Calculated properties

1. amorphous 2:1:1 indium-gallium-zinc oxide, Ga atom (neighbours O at 1.82, 1.83, 1.88 and 2.10 Å; H at 1.74 Å; nearest metal Ga at 2.98 Å; 1.74 Å from the defect) at an O vacancy holding two H (charge +1; as two H on metals; the missing O was bonded to 1 In, 1 Ga and 2 Zn; nearest metals In at 1.8 Å, Zn at 2.2 Å, Zn at 2.2 Å, Ga at 2.3 Å and Zn at 3.5 Å): HSE06 on r2SCAN geometries (remark: a learned potential made the glass; the structure isn't a minimum in HSE06; this method's Ga and In couplings were 30 to 70% too small in two measured radicals; the isotropic part lacks core polarization; this form is never the stable one in HSE06) isotropic ⁶⁹Ga hyperfine coupling -70.4 MHz, principal ⁶⁹Ga hyperfine value (smallest in size) -41.5 MHz, principal ⁶⁹Ga hyperfine value (middle in size) -83.7 MHz, principal ⁶⁹Ga hyperfine value (largest in size) -86.0 MHz
2. pair of neutral H and Pt atoms in vacuum, b = 0 trajectory on the lowest electronic state found, as a function of relative translational energy: scalar-relativistic ωB97M-V (remark: not checked against measurements; lacks spin-orbit coupling, which matters here) distance of closest approach (at 1 eV) 1.085 Å, distance of closest approach (at 3 eV) 1.029 Å, distance of closest approach (at 10 eV) 0.906 Å, distance of closest approach (at 30 eV) 0.742 Å, distance of closest approach (at 100 eV) 0.543 Å
3. amorphous In2O3, O atom (bonded to 4 In; 2.58 Å from the defect) at interstitial H (charge -1; as H on metal; nearest metals In at 1.8 Å, In at 2.3 Å, In at 2.5 Å, In at 2.5 Å and In at 3.2 Å): r2SCAN (remark: not checked against measurements; a learned potential made the glass; usually not the lowest form at this charge; without the cell's charged background, about 0.2 eV higher per unit of positive charge; with the core hole its sign may differ) initial-state O 1s binding-energy shift (relative to its element's mean in the defect-free film) 0.09 eV, initial-state O 1s binding-energy shift (relative to the same atom without the defect) 0.35 eV
4. CsCl-type RhAl(110) with an ordered adlayer of one O atom per primitive surface cell, (1×1) surface cell: r2SCAN (remark: not checked against measurements; the layer's order was imposed; the layer has no moiré or disorder to scatter from) fraction of electrons reflected into another band 0.02
5. the reaction SiN* → N* + Si* on Ru(0001): rev-vdW-DF2 N-Si distance in the transition state (breaking bond) 2.33 Å, magnitude of the transition state's imaginary frequency (rigid slab) 162 cm-1, net Bader charge on the adsorbate in the transition state -0.36 e, zero-point correction to the forward barrier -0.01 eV
6. a-InGaZnO₄ cooled at a rate of 3 × 10¹² K/s, O atom (of a hydroxyl; neighbours In at 2.19 Å (which has 6 O), In at 2.21 Å (6 O), In at 2.26 Å (6 O); H at 1.021 Å; 1.02 Å from the defect) at interstitial H (charge +1; as a hydroxyl; nearest metals Ga at 2.5 Å, Ga at 2.6 Å, In at 2.6 Å, In at 2.7 Å and In at 2.7 Å): LAK with a full core hole on r2SCAN geometries (remark: such values missed their lab check; a learned potential made the glass) shift of the onset of the O K-edge absorption (relative to the same atom without the defect) 1.63 eV, shift of the centroid of the O K-edge absorption (relative to the same atom without the defect) 1.28 eV
7. intermediate in the gas-phase ligand metathesis TiCl₄ + BH₃ → TiHCl₃ + BH₂Cl, singlet, with both the reactant and the product bonds: ωB97X-D3(BJ) Ti-Cl distance (bond that the reaction breaks) 2.49 Å, Ti-Cl Mayer bond order (bond that the reaction breaks) 0.48, B-H distance (bond that the reaction breaks) 1.25 Å, B-H Mayer bond order (bond that the reaction breaks) 0.70, Ti-H distance (bond that the reaction forms) 1.98 Å, Ti-H Mayer bond order (bond that the reaction forms) 0.26
8. the gas-phase reaction ScCp2(OiPr) → ScCp2 + OiPr: PBE0-D3(BJ) Sc-O distance to the leaving ligand in the reactant 1.888 Å, total Wiberg-Mayer bond order to the leaving ligand 0.91, relaxed force constant of the bond that breaks 267 N/m, Bader charge on the leaving ligand in the reactant -0.68 e, electronic dissociation energy to unrelaxed fragments 466 kJ/mol
9. clean TiN(100) surface, reaction Mo(cht)(CO)3 → Mo(cht)(CO)2* + CO* (Mo(cht)(CO)3 = tricarbonyl(cycloheptatriene)molybdenum) at a full inhibitor layer of butanethiol (bound by BuSH → C4H9S* + ½ H2; 5.6 per nm²), less one molecule per cell,, simulation cell cross-section 1.78 nm²: rev-vdW-DF2//r2SCAN+rVV10 (remark: not checked against measurements; from a constrained structure, not a true saddle; the reference layer relaxed to a lower form) transition-state energy (relative to the separated reactants) 4.01 eV, activation barrier (from the adsorbed state) 4.51 eV, shift of the transition-state energy by the inhibitor (inhibited less uninhibited surface, each at its best site) 4.60 eV
10. W (space group Im3̄m), sheared along [1̄1̄1] on (112) with all other stress components relaxed to a constant 2 GPa hydrostatic tension, stress and strain in excess of their hydrostatic values: RPBE true shear stress (at 19.2% shear strain) 16.2 GPa, true shear stress (at 21% shear strain) 15.6 GPa
11. Sc:ZrO₂, tetragonal P42/nmc, 6.25% cation-site substitution with 1.56% compensating and 1.56% additional uncompensated O-site vacancies, zero stress, one Zr₃₀Sc₂O₆₂ special quasirandom structure (SQS): HSE06 (remark: not checked against measurements) mean optical permittivity 4.85
12. polar orthorhombic (Pca21) ZrO2 with Al on 12.5% of the cation sites and Ta on 12.5% of the cation sites, stress-free, one quasi-random Zr24Al4Ta4O64 cell: r2SCAN+rVV10 (remark: not checked against measurements) lattice constant a 5.304 Å, lattice constant b 4.975 Å, lattice constant c 5.040 Å
13. hydrogen-free a-SiOC containing 9 at.% carbon (Si₄₂C₁₀O₆₄ cell), one H2 molecule, deepest energy well in a single cell, centered 3.05 Å from the closest atom of the undisturbed matrix, with a closest contact of 2.75 Å between H and O: r2SCAN on r2SCAN+rVV10 geometries (remark: not checked against measurements; the glass is a bond-switching model) solution energy (from the free gas, negative if bound) -0.03 eV
14. gas-phase reaction Mo(PF3)5 → Mo(PF3)4 + PF3: a collision-limit estimate on ωB97M(2)//PBE0-D3(BJ) (remark: not checked against measurements) log10 of an upper bound on the high-pressure rate constant in s⁻¹ (200 °C) -0.3, log10 of an upper bound on the high-pressure rate constant in s⁻¹ (300 °C) 2.9, log10 of an upper bound on the high-pressure rate constant in s⁻¹ (400 °C) 5.2
15. an isolated pair of neutral Kr and Ru atoms, lowest electronic state found, spin-unrestricted: scalar-relativistic r2SCAN expectation value of S² (2.4 Å apart) 6.01, expectation value of S² (2.6 Å apart) 6.00, expectation value of S² (2.8 Å apart) 6.00, expectation value of S² (3 Å apart) 6.00, expectation value of S² (3.25 Å apart) 6.00
16. monoclinic HfO2 (space group P21/c), Sn on Hf's site, charge +1, spin 1/2, about C1 symmetry, nucleus: Sn with 7 O at 2.03 to 2.33 Å, part of the defect, 2.16 Å from the atom with the most spin: DD-PBE0 on HSE06 geometries (remark: the isotropic part lacks core polarization) isotropic ¹¹⁹Sn hyperfine coupling a 125 MHz, axial ¹¹⁹Sn hyperfine coupling b (A∥ = a + 2b) 4.82 MHz